Computed values

Within r2SCAN+rVV10, Y3AsTe2 in Immm, no. 71 is found to have a mean atoms-in-molecules (AIM) charge on Y of 1.69 e, a mean atoms-in-molecules (AIM) charge on As of -2.07 e and a mean atoms-in-molecules (AIM) charge on Te of -1.50 e.

Within r2SCAN, Sc4RhBi in P21/m, no. 11 is found to have a mean atoms-in-molecules (AIM) charge on Sc of 1.16 e, a mean atoms-in-molecules (AIM) charge on Rh of -2.72 e and a mean atoms-in-molecules (AIM) charge on Bi of -1.92 e.

CaAlAs in Cmcm, no. 63 was studied in r2SCAN, where its mean atoms-in-molecules (AIM) charge on Ca equals 1.41 e, its mean atoms-in-molecules (AIM) charge on Al equals 0.66 e and its mean atoms-in-molecules (AIM) charge on As equals -2.07 e.

YAg2SnCl8 in P2/m was studied in r2SCAN+rVV10, where its mean atoms-in-molecules (AIM) charge on Ag equals 0.67 e, its mean atoms-in-molecules (AIM) charge on Y equals 2.17 e, its mean atoms-in-molecules (AIM) charge on Sn equals 1.64 e and its mean atoms-in-molecules (AIM) charge on Cl equals -0.64 e.

Within r2SCAN, Ti6PdPt in Pm-3, no. 200 is found to have a mean atoms-in-molecules (AIM) charge on Ti of 0.85 e, a mean atoms-in-molecules (AIM) charge on Pd of -2.34 e and a mean atoms-in-molecules (AIM) charge on Pt of -2.79 e.

AgH3C5O3S in P-1, no. 2 was studied in r2SCAN, where its mean atoms-in-molecules (AIM) charge on Ag equals 0.73 e, its mean atoms-in-molecules (AIM) charge on H equals 0.11 e, its mean atoms-in-molecules (AIM) charge on C equals -0.06 e, its mean atoms-in-molecules (AIM) charge on O equals -1.39 e and its mean atoms-in-molecules (AIM) charge on S equals 3.38 e.

SrAu2GaAl in P4/nmm was studied in r2SCAN, where its mean atoms-in-molecules (AIM) charge on Sr equals 1.43 e, its mean atoms-in-molecules (AIM) charge on Au equals -1.66 e, its mean atoms-in-molecules (AIM) charge on Ga equals 0.33 e and its mean atoms-in-molecules (AIM) charge on Al equals 1.57 e.

Within r2SCAN+rVV10, Hg2SO4 in P2/c is found to have a mean atoms-in-molecules (AIM) charge on Hg of 0.70 e, a mean atoms-in-molecules (AIM) charge on S of 4.04 e and a mean atoms-in-molecules (AIM) charge on O of -1.36 e.

Within r2SCAN+rVV10, rock-salt tin antimonide in Fm-3m, no. 225 is found to have a mean atoms-in-molecules (AIM) charge on Sn of 0.36 e and a mean atoms-in-molecules (AIM) charge on Sb of -0.36 e.

Within r2SCAN, YRh2Zn in Fm-3m, no. 225 is found to have a mean atoms-in-molecules (AIM) charge on Y of 1.62 e, a mean atoms-in-molecules (AIM) charge on Rh of -0.92 e and a mean atoms-in-molecules (AIM) charge on Zn of 0.21 e.

Zr5ZnBi3 in P63/mcm was studied in r2SCAN, where its mean atoms-in-molecules (AIM) charge on Zr equals 1.08 e, its mean atoms-in-molecules (AIM) charge on Zn equals -1.14 e and its mean atoms-in-molecules (AIM) charge on Bi equals -1.42 e.

Within r2SCAN, Mg5Rh6As in Immm, no. 71 is found to have a mean atoms-in-molecules (AIM) charge on Mg of 1.59 e, a mean atoms-in-molecules (AIM) charge on Rh of -1.32 e and a mean atoms-in-molecules (AIM) charge on As of -0.03 e.

Within r2SCAN, BaPdF6 in R-3m is found to have a mean atoms-in-molecules (AIM) charge on Ba of 1.79 e, a mean atoms-in-molecules (AIM) charge on Pd of 1.90 e and a mean atoms-in-molecules (AIM) charge on F of -0.61 e.

Within r2SCAN+U+rVV10, Pb3MnBr8 in C222, no. 21 is found to have a mean atoms-in-molecules (AIM) charge on Pb of 1.20 e, a mean atoms-in-molecules (AIM) charge on Mn of 1.35 e and a mean atoms-in-molecules (AIM) charge on Br of -0.62 e.

Within r2SCAN, HfAsS in Immm, no. 71 is found to have a mean atoms-in-molecules (AIM) charge on Hf of 2.00 e, a mean atoms-in-molecules (AIM) charge on As of -0.84 e and a mean atoms-in-molecules (AIM) charge on S of -1.16 e.

CuCrZrS4 in Imma, no. 74 was studied in r2SCAN, where its mean atoms-in-molecules (AIM) charge on Cu equals 0.62 e, its mean atoms-in-molecules (AIM) charge on Cr equals 1.40 e, its mean atoms-in-molecules (AIM) charge on Zr equals 2.18 e and its mean atoms-in-molecules (AIM) charge on S equals -1.05 e.

Within r2SCAN+rVV10, PtAuBi6 in R-3 is found to have a mean atoms-in-molecules (AIM) charge on Pt of -0.94 e, a mean atoms-in-molecules (AIM) charge on Au of -0.69 e and a mean atoms-in-molecules (AIM) charge on Bi of 0.27 e.

Within r2SCAN, KOH·H2O in P21/c, no. 14 is found to have a mean atoms-in-molecules (AIM) charge on K of 0.87 e, a mean atoms-in-molecules (AIM) charge on O of -1.34 e and a mean atoms-in-molecules (AIM) charge on H of 0.60 e.

Mo3S4 in P-1 was studied in r2SCAN, where its mean atoms-in-molecules (AIM) charge on Mo equals 1.16 e and its mean atoms-in-molecules (AIM) charge on S equals -0.87 e.

Within r2SCAN, FeAs4 in C2221, no. 20 is found to have a mean atoms-in-molecules (AIM) charge on Fe of 0.32 e and a mean atoms-in-molecules (AIM) charge on As of -0.08 e.

Within r2SCAN, Sr2PtZn2 in C2/m, no. 12 is found to have a mean atoms-in-molecules (AIM) charge on Sr of 1.30 e, a mean atoms-in-molecules (AIM) charge on Pt of -1.62 e and a mean atoms-in-molecules (AIM) charge on Zn of -0.49 e.

HfTi2Fe9 in R-3m was studied in r2SCAN, where its mean atoms-in-molecules (AIM) charge on Hf equals 1.60 e, its mean atoms-in-molecules (AIM) charge on Ti equals 1.29 e and its mean atoms-in-molecules (AIM) charge on Fe equals -0.46 e.

Within r2SCAN+U, Mn5(HPO4)2(PO4)2·4H2O in C2/c is found to have a mean atoms-in-molecules (AIM) charge on Mn of 1.61 e, a mean atoms-in-molecules (AIM) charge on H of 0.64 e, a mean atoms-in-molecules (AIM) charge on P of 3.87 e and a mean atoms-in-molecules (AIM) charge on O of -1.50 e.

LaPt3Sb in I4mm, no. 107 was studied in r2SCAN, where its mean atoms-in-molecules (AIM) charge on La equals 1.68 e, its mean atoms-in-molecules (AIM) charge on Pt equals -0.72 e and its mean atoms-in-molecules (AIM) charge on Sb equals 0.47 e.